Computed values

r2SCAN with HSE06 band edges predicts that the VRh–GaSb (001) interface (remark: this method failed its lab check) has an electron barrier of 0.31 eV and a hole barrier of 0.22 eV.
a dielectric-dependent hybrid with spin–orbit coupling predicts that La0.5Y0.5InO3/PbSnO3 on LaInO3(001) has a hole barrier from the first layer into the second of -0.397 eV, a calculated first layer's gap of 4.668 eV and a calculated second layer's gap of 2.993 eV.
r2SCAN+rVV10 with HSE06 band edges gives NbRuSb (110)/CdZnTe2 (100) [zincblende (110)] a valence offset (film less substrate) of 0.72 eV and a conduction offset (film less substrate) of 0.18 eV.
r2SCAN+rVV10 with HSE06 band edges gives BaNbO3 (110) on AlInN2 (100) [wurtzite (11-20)] (remark: this method failed a lab check: a barrier's change between two metals on one substrate) an electron barrier of 0.13 eV and a hole barrier of 2.39 eV.
r2SCAN+rVV10 with HSE06 band edges predicts that I-42d CuGaSe2(101) on I-42d CuInSe2(101) (remark: not checked against measurements) has a valence offset (film less substrate) of -0.02 eV and a conduction offset (film less substrate) of 0.60 eV.
r2SCAN+rVV10 predicts that a bilayer with PbI2 on top of WSeTe has a binding energy of 11.85 meV/Å², a spacing of 3.847 Å and an interface dipole of -0.011 eV.
r2SCAN+rVV10 gives PrOI (001) deposited on ZnSe (110) a work of separation of 0.16 J/m², a shortest distance across of 3.74 Å and an interface dipole of -0.10 eV.
r2SCAN+rVV10 gives Tl(0001) on Al-ended Ti2AlN(0001) (211 MAX structure) a work of separation of 1.27 J/m², a work of adhesion (at most twice the metal's surface energy) of 0.94 J/m², a contact angle of 0 degrees and a spacing of 2.59 Å.